First-principles data

## TiSHI (R3m)
r2SCAN+D3(BJ) results
remark: without LO-TO splitting
highest zone-center phonon frequency: 966 cm-1

## ZrMoSe3Te (No. 156)
rVV10 results
remark: without LO-TO splitting
highest zone-center phonon frequency: 305 cm-1

## Si4GeSn3 (No. 25), -0.8% (010) biaxial strain
PBEsol results
remark: without LO-TO splitting
highest zone-center phonon frequency: 428 cm-1

## Cd4SSe2Te (No. 115)
PBEsol results
remark: without LO-TO splitting
highest zone-center phonon frequency: 250 cm-1

## B4PAs2Sb (No. 160)
MACE-MPA-0 (machine-learned potential) results
remark: without LO-TO splitting
highest zone-center phonon frequency: 596 cm-1

## NbRuNiCu (Pmmm)
HSE06 results
remark: without LO-TO splitting
highest zone-center phonon frequency: 259 cm-1

## Al3Ga2PAs4 (No. 44), at p = 1 GPa
r2SCAN results
remark: without LO-TO splitting
highest zone-center phonon frequency: 431 cm-1

## RuAg3 (P-6m2)
SevenNet-0 (machine-learned potential) results
remark: without LO-TO splitting
highest zone-center phonon frequency: 206 cm-1